Simulation summary

| Formula | Symmetry | Case | Functional | Remark | Adsorption energy of H by HSE06+D4 [eV] |
|---|---|---|---|---|---|
| Ba3Pb2O3 (barium lead oxide) | I4/mmm | (001) surface plane | the study of adsorption in HSE06+D4 (starting from r2SCAN+rVV10's structures) | on one of two sides that nearly tie | 0.62 |